Q: What does MGGAC give for the PtB (11-20) surface in P-3m1 (4.6 Å film) (remark: doubtful)?
A: The work function φ is 5.2 eV.

Q: What does GGA-PBEsol give for the (101) surface of Ti5RhSb2 in I4/mcm (11.5 Å film)?
A: The work function φ is 3.9 eV.

Task: estimate the r²SCAN result for the Ru2NiAl3 (110) surface in P4/mmm (4.2 Å film).
Answer: work function φ 4.8 eV

Task: estimate the rSCAN result for the (001) surface of rock-salt GaP in Fm-3m (5.1 Å film).
Answer: work function φ 5.5 eV
As measured, GaP (F-43m) has a work function of 4.8 eV.

Q: What does r²SCAN give for a (100) film of Sc2PdSi2 (about 13 Å thick (on the ordered crystal's own axes), with Zr for the outermost Sc)?
A: The work function φ is 3.7 eV.

Task: estimate the WC result for the FePd5Cu6 (001) surface in Immm (5.7 Å film).
Answer: work function φ 4.8 eV

Q: What does r²SCAN give for the (100) surface of Zr2TiGa2 in P4/mbm (7.0 Å film)?
A: The work function φ is 3.8 eV.

Q: What does LDA give for a (110) film of MgYAuAg (about 7 Å thick)?
A: The work function φ is 3.2 eV.

Task: estimate the PBEsol+SOC result for the B2 NpAs (110) surface (9.7 Å film).
Answer: work function φ 3.8 eV

Task: estimate the r²SCAN result for the ZrCu2Ga (110) surface in Fm-3m (4.3 Å film).
Answer: work function φ 4.2 eV

Q: What does HISS give for the Co5Pd3 (11-20) surface in P3m1 (6.5 Å film) (remark: doubtful: the run may have ended in a false, metastable or unconverged electronic or spin state)?
A: The work function φ is 4.3 eV.

Task: estimate the r²SCAN result for the (11-20) surface of RuAgCu2 in P3m1 (4.0 Å film) (remark: doubtful).
Answer: work function φ 4.4 eV

Task: estimate the r2SCAN+rVV10 result for the NiB (110) surface in I4_1/amd (5.2 Å film).
Answer: work function φ 5.4 eV

Task: estimate the MS-PBEl result for a two-dimensional structure of VTaCSe2 in P3m1 (1 layer) (remark: doubtful).
Answer: work function φ 4.7 eV

Q: What does r2SCAN+rVV10 give for the ScZrRuCo (110) surface in F-43m (4.5 Å film)?
A: The work function φ is 3.9 eV.

Task: estimate the BEEF-vdW result for the (110) surface of NbRuCu in I4mm (6.8 Å film).
Answer: work function φ 4.8 eV

Task: estimate the HSE result for the (100) surface of GaSb in I-4m2 (8.2 Å film).
Answer: work function φ 4.5 eV
In the lab, GaSb (F-43m) shows a work function of 4 eV (single crystal, (100) face, p-type).

Q: What does HSE give for the NiV2Se4 (010) surface in C2/m (6.7 Å film)?
A: The work function φ is 5.1 eV.

Q: What does r2SCAN+rVV10 give for the NiCu8 (001) surface in I4/mmm (7.1 Å film)?
A: The work function φ is 4.7 eV.

Q: What does r2SCAN+D3(BJ) give for the (110) surface of Rh2Cu5 in C2/c (8.3 Å film)?
A: The work function φ is 4.8 eV.

Task: estimate the LDA result for the Ag2Zn3Ga2 (100) surface in C2/m (17.3 Å film).
Answer: work function φ 4.6 eV

Q: What does HSE12 give for the Pd2AgSn (110) surface in Fm-3m (4.5 Å film)?
A: The work function φ is 4.5 eV.

Task: estimate the HSE result for the (100) surface of Ta4Pt in I4/m (7.1 Å film).
Answer: work function φ 3.7 eV

Task: estimate the HSE result for the Ti4N3 (100) surface in I4/mmm (10.4 Å film).
Answer: work function φ 2.9 eV